4H-carborundum, (Mg_{Si} + B_{Si}) complex, 4H polytype, charge +1, spin 1, on the quasi-cubic site of Si and the quasi-cubic site of Si, about C1 symmetry, nucleus: C with 4 Si at 1.88 to 1.90 Å, 2.93 Å from the atom with the most spin
functional: HSE06
smallest-magnitude principal value of the ¹³C hyperfine tensor: 3.33 MHz
intermediate-magnitude principal value of the ¹³C hyperfine tensor: 3.44 MHz
principal ¹³C hyperfine coupling constant of largest magnitude: 12.7 MHz
core-polarization contribution to the ¹³C isotropic hyperfine coupling constant: -3.33 MHz